Sn4S5Te3 (space group P3m1), neutral S interstitial, 36-atom cell by rVV10 -> density of states within about 0.4 eV of the Fermi level 0.341 states/eV per atom
Sc5CSe4 (space group I4/m, tetragonal) by HSE03 -> density of states within about 0.4 eV of the Fermi level 0.413 states/eV per atom
Ti2Ni2Sn (space group P42/mnm, tetragonal) by PBEsol -> density of states within about 0.4 eV of the Fermi level 0.610 states/eV per atom, shear modulus (Hill average) 77.97 GPa, Young's modulus (Hill average) 201.2 GPa, elastic constant C11 267.4 GPa, elastic constant C12 114.0 GPa, elastic constant C13 104.5 GPa
TaSn3S6Se2, neutral sulfur vacancy defect (Vac_S) (site 6 of 6) in a sheet, 36-atom cell by PBEsol -> density of states within about 0.4 eV of the Fermi level 0.274 states/eV per atom
Y3ZrAs4 (space group Cmmm, orthorhombic), zinc replacing arsenic (Zn_As) (next to 4 Y and 2 Zr), 1 in 16 by r2SCAN+D3(BJ)+SOC (remark: doubtful: the average over energy may be far from the value at the Fermi level itself, and can even change the other way) -> density of states within about 0.4 eV of the Fermi level 0.260 states/eV per atom
MgZr4Cu (space group P4/mmm, tetragonal), calcium replacing magnesium (Ca_Mg), 1 in 4 by PBEsol -> density of states within about 0.4 eV of the Fermi level 0.890 states/eV per atom
HfNb3V2N6 (space group P3m1, trigonal), neutral vanadium vacancy defect (Va_V) (site 1 of 2), 48-atom cell by rMS-RPBEl -> density of states within about 0.4 eV of the Fermi level 0.367 states/eV per atom
MgRu2Ge2 (space group I4/mmm, tetragonal), lithium replacing magnesium (Li_Mg), 1 in 5 by HSE06 -> density of states within about 0.4 eV of the Fermi level 0.304 states/eV per atom
Sc5Ni2Sn (space group Fmmm), Co substituting for Ni, 1 in 8 by r²SCAN -> density of states within about 0.4 eV of the Fermi level 1.074 states/eV per atom
Pt3Al (space group I4/mcm, tetragonal), sodium replacing aluminum (Na_Al), 1 in 8 by PBEsol -> density of states within about 0.4 eV of the Fermi level 0.613 states/eV per atom
NbW8 (space group I4/mmm, tetragonal) by TPSS -> density of states within about 0.4 eV of the Fermi level 0.421 states/eV per atom
Sc3O (space group P63/mcm, hexagonal), neutral scandium vacancy defect (Vac_Sc), 24-atom cell by HSE06 -> density of states within about 0.4 eV of the Fermi level 0.728 states/eV per atom
NbPd9Ag2 (space group P4/mmm, tetragonal) by rev-vdW-DF2 -> density of states within about 0.4 eV of the Fermi level 0.846 states/eV per atom
TiCu2 (space group Fd-3m) by MVS -> density of states within about 0.4 eV of the Fermi level 0.788 states/eV per atom, spin polarisation near the Fermi level 16.94 %, largest spin moment on one atom 1.241 μB
ScHf2Zn9 (space group C2/m), Ga substituting for Zn (site 2 of 3), 1 in 27 by N12 -> density of states within about 0.4 eV of the Fermi level 0.638 states/eV per atom
LaRhPd2Al4 (space group R-3m, rhombohedral), neutral aluminum antisite on the rhodium site (Al_Rh), 32-atom cell by HSE06 -> density of states within about 0.4 eV of the Fermi level 0.364 states/eV per atom
V2W3CN4 (space group P3m1, trigonal) by HISS -> density of states within about 0.4 eV of the Fermi level 0.320 states/eV per atom
Hf6B3N2 (space group C2/m, monoclinic) by revTPSS -> density of states within about 0.4 eV of the Fermi level 0.380 states/eV per atom
LaPt2Zn2 (space group I4/mmm, tetragonal), gallium replacing zinc (Ga_Zn), 10% Ga by PBEsol -> density of states within about 0.4 eV of the Fermi level 0.460 states/eV per atom
YIrSi3 (space group I4mm, tetragonal), gallium replacing silicon (Ga_Si) (5-fold site), 1 in 15 by rMS-RPBEl -> density of states within about 0.4 eV of the Fermi level 0.273 states/eV per atom
2H-TaS2 (space group P63/mmc) by LDA -> density of states within about 0.4 eV of the Fermi level 0.640 states/eV per atom
MgYNiCu (space group F-43m, cubic), neutral magnesium antisite on the copper site (Mg_Cu), 32-atom cell by r²SCAN -> density of states within about 0.4 eV of the Fermi level 0.659 states/eV per atom
VCu7Ru (space group Imm2, orthorhombic) by PBEsol -> density of states within about 0.4 eV of the Fermi level 0.545 states/eV per atom, energy of mixing from VRu8 and VCu8 in the I4/mmm structure -7.808 meV/atom
Mg5AgZn2 (space group Fmmm), Al substituting for Zn, 1 in 8 by r²SCAN -> density of states within about 0.4 eV of the Fermi level 0.316 states/eV per atom